DFT results

- K3NaP2O6F2 (No. 164), neutral Li interstitial defect, 28-atom host supercell, chemical potentials taken from the elemental phases: optB86b-vdW (remark: doubtful: it includes the strain energy of another functional's geometry) formation energy 1.84 eV
- La4CoBiSb (No. 38): HSE06 density of states within about 0.4 eV of the Fermi level 0.536 states/eV per atom, highest zone-centre vibration of the computed cell 138.4 cm⁻¹, energy of mixing from La4CoBi2 and La4CoSb2 in the Cmmm structure 0.770 meV/atom
- Ti3GeO8 (No. 3): HSE06 lattice constant a 4.490 Å, lattice constant b 5.429 Å, lattice constant c 4.850 Å
- CoPd (No. 156): r2SCAN (remark: doubtful) net spin moment of the cell 27.31 μB
- CaSbO4 (No. 2): PBEsol mean electron effective mass 0.79 m_e
- Chevrel-phase YMo6S8: SOGGA density of states within about 0.4 eV of the Fermi level 0.374 states/eV per atom
- (101) NbPd surface (No. 123), 9.2 Å thick: PBEsol (remark: doubtful) density of states within about 0.2 eV of the Fermi level 0.987 states/eV per atom
- ZnTe (zinc telluride) (No. 216), Nb-for-Zn substitution, on 1 of 16 sublattice sites: r2SCAN+D3(BJ) net spin moment of the cell 3 μB, largest spin moment on one atom 1.961 μB